Computed values

Compound, Space group, Case, Theory, Mean atomic volume [Å³ per atom]
Ti8Ir, I4/mmm, at 12 GPa, PET-MAD-S 1.6 (machine-learned potential), 15.1
ScTa5, "Cm, No. 8", at 1 GPa, r²SCAN+SOC, 18.8